Computed values

## AgCuMgSnTe4 (I-4, no. 82), -2% uniaxial deformation along [001]
r2SCAN meta-GGA results
unit-cell parameter a: 6.415 Å
c-axis lattice parameter: 12.28 Å
volumetric mass density: 5.419 g/cm³
⟨d_NN⟩: 2.656 Å
shortest Te–neighbor distance in the first coordination shell: 2.570 Å
d_max from Te to its first coordination shell: 2.821 Å